Calculated properties

In4Sb2Se9(101) (P2_1/m, No. 11) | r2SCAN+rVV10 | specific surface energy: 0.26 J m-2
Nowotny–Juza ZnLiP(331) | r2SCAN+rVV10 | specific surface energy: 0.82 J m-2
orthorhombic GaAgS2(010) | r2SCAN meta-GGA | specific surface energy: 0.42 J m-2
AgGdSe2(10-17) (R-3m, No. 166) | r2SCAN meta-GGA | specific surface energy: 0.39 J m-2
ZrSc3O6(10-3) (P2_1/m, No. 11) | r2SCAN+rVV10 | specific surface energy: 1.68 J m-2
Mg12Nd(100) (I4/mmm, No. 139) | r2SCAN meta-GGA | specific surface energy: 0.83 J m-2
Ca3Ag2Ga9 (Pmmn), (031) surface | r2SCAN meta-GGA | specific surface energy: 0.88 J m-2
Ni5B2(11-1) (C2/c, No. 15), no spin | RPBE | specific surface energy: 1.95 J m-2
Ga3Y(10-10) (P6_3/mmc, No. 194) | r2SCAN+rVV10 | specific surface energy: 1.19 J m-2
SnZnTi6(210) (Pm-3, No. 200) | r2SCAN meta-GGA | specific surface energy: 1.69 J m-2
Th6Mn23-type Fe23Y6(110) (Fm-3m, No. 225) | r2SCAN meta-GGA | specific surface energy: 1.86 J m-2
Sc5Pd2Ga5 (Immm), (013) surface | r2SCAN meta-GGA | specific surface energy: 1.43 J m-2